DFT results

| Crystal | Space group | Case | Method | Remark | Ionization potential [eV] |
|---|---|---|---|---|---|
| ZnPbTe2 | - | neutral vacant Pb site in a sheet, 36 atoms/cell | HSE | - | 5.85 |
| InCuSrS3 | No. 11 | (010)-oriented surface, film thickness 7.8 Å | HISS | - | 5.97 |
| PbAt2 | P63mc | sheet, 4 layers | mBEEF | - | 6.00 |
| TiRhAs | F-43m | (110) surface, 10.3 Å film | SCAN+rVV10 | - | 4.23 |
| SiBiTe3 | No. 162 | sheet, N = 2 layers | DFT-LDA | - | 5.15 |
| ULa2O6 | P-3m1 | (11-20) surface, 3.9 Å film | HISS+SOC | - | 6.50 |
| NiPtSr2O6 | No. 148 | (11-20)-oriented surface, film thickness 11.1 Å | HSE | - | 6.36 |
| CdSn3Se4 | R-3m | (10-10) surface, 4.8 Å film | WC | doubtful: the cells may differ in a second way, such as a distortion that only some of them made, so their differences needn't come from the stated change | 4.58 |
| WSTe | No. 44 | sheet, 1 ML | rVV10 | - | 5.08 |
| BeLiN | No. 14 | (001)-oriented surface, film thickness 11.8 Å | r²SCAN+D3(BJ)-ATM | - | 5.10 |
| Rb3AuI2 | I4/mmm | (100) surface, 5.1 Å film | r²SCAN+D4 | - | 5.18 |
| zinc-blende BAs | - | (110)-oriented surface, film thickness 16.9 Å | r²SCAN | - | 5.27 |
| GeAsSe | C2/m | sheet, 5 layers | r²SCAN+D3(BJ)-ATM | - | 4.96 |
| Al2In3As4Sb | No. 44 | (010)-oriented surface, film thickness 8.5 Å | HSE | - | 5.09 |
| La2PAs | No. 166 | (11-20)-oriented surface, film thickness 8.5 Å | r²SCAN | - | 3.53 |
| InTl5S4 | No. 12 | sheet, 1 ML | r²SCAN+rVV10 | - | 4.57 |
| TiCsTe2 | No. 15 | (001)-oriented surface, film thickness 11.8 Å | GGA-PBEsol | - | 3.98 |
| Sn2PbTe3 | No. 71 | (100)-oriented surface, film thickness 9.0 Å | HSEsol+SOC | - | 4.76 |
| CsBr3 | No. 62 | (010)-oriented surface, film thickness 13.1 Å | MGGAC | - | 6.77 |
| AgInSe2 | - | (11-20) film, about 9 Å thick (on the ordered crystal's own axes) | DFT-LDA | - | 5.52 |
| HgCdS2 | No. 115 | (100)-oriented surface, film thickness 10.4 Å | DFT-LDA | - | 5.78 |
| Nd2CN2O2 | No. 164 | (11-20)-oriented surface, film thickness 3.8 Å | GGA-PBEsol | - | 3.40 |
| TlPO3 | No. 14 | (001)-oriented surface, film thickness 6.0 Å | r²SCAN | - | 7.07 |
| Pb3S2Br2 | - | (001) film, thickness ≈ 8 Å, indices referred to the ordered cell | optB86b-vdW | - | 5.58 |
| CdHg4S2Se3 | Imm2 | (100) surface, 6.4 Å film | GGA-PBEsol | - | 5.39 |
| Ge2PtSe2Te2 | No. 12 | sheet, N = 2 layers | DFT-LDA | - | 5.45 |
| CdHg2Zn2Se5 | Imm2 | (100) surface, 8.3 Å film | HSE | - | 5.90 |
| MgCa5S6 | No. 12 | (010)-oriented surface, film thickness 11.8 Å | HSE12s | - | 5.00 |
| W2S3Te | - | V substituting for W (next to 5 S and 1 Te) in a sheet, 1 in 12 | r²SCAN+D3(BJ) | doubtful | 5.83 |
| CuRbO2 | No. 63 | (100)-oriented surface, film thickness 12.1 Å | vdW-DF3-opt2 | - | 3.72 |
| AlAg2BO4 | No. 82 | (100)-oriented surface, film thickness 9.6 Å | HSE12s | - | 6.29 |
| ScRbS2 | No. 166 | (11-20)-oriented surface, film thickness 11.4 Å | TASK | - | 4.36 |